Computed values

transition-state theory on rev-vdW-DF2//r2SCAN+rVV10 run on amorphous Al2O3 film surface with an areal OH density of 7.2/nm², octylphosphonic acid adsorbed, 2.22 nm² cell (remark: not checked against measurements; includes a surface proton's move; one patch of a glass that a learned potential made; the slab has a lower form) finished: Arrhenius activation energy E_a,des for desorption of the intact molecule, T = 250 °C = 2.61 eV, log10[k_des,mol (s⁻¹)] at 150 °C = -8.4, log10[k_des,mol (s⁻¹)] at 250 °C = -2.5, log10[k_des,mol (s⁻¹)] at 350 °C = 1.6, log10[k_des,mol (s⁻¹)] at 450 °C = 4.5
ωB97M-V//ωB97X-D3(BJ) run on gaseous ZnClBr, name: bromochlorozinc (remark: not checked against measurements) finished: adiabatic IP = 10.89 eV, vertical EA = 0.23 eV, EA_ad = 1.15 eV, VDE of the anion = 2.36 eV
DD-r2SCAN run on alpha-quartz SiO2 in #154, Pt_Si, net spin 1 μB at charge +1 and 2 μB at charge 0 (remark: the spin is unsure; such barriers missed their lab check, and real ones can be far lower) finished: Marcus barrier for valence-band hole capture by the 0 charge state = 0.32 eV
BEEF-vdW on rescaled rev-vdW-DF2 geometries run on Si-terminated C54-TiSi2(111) surface with one Si atom at 4.4 Å depth replaced by H, axes a < b < c, H sits at the side of the vacancy, whose formation is included (remark: the same calculation in rev-vdW-DF2 missed its lab check on pure metals; the clean surface is partly reconstructed) finished: substitution energy (H taken from gaseous ½ H2, Si returned to solid Si) = 2.09 eV